Calculated properties

With r2SCAN meta-GGA, we obtain for AlCsGeO4 in Imm2 a nearest neighbours (Al–O) of 1.72 Å, a nearest neighbours (Ge–O) of 1.72 Å and a nearest neighbours (Cs–O) of 3.14 Å. Calculations on C5H4O2N2 in P21 with r2SCAN+rVV10 yield a nearest neighbours (H–O) of 1.04 Å, a nearest neighbours (C–H) of 1.08 Å, a nearest neighbours (C–O) of 1.22 Å and a nearest neighbours (C–N) of 1.33 Å.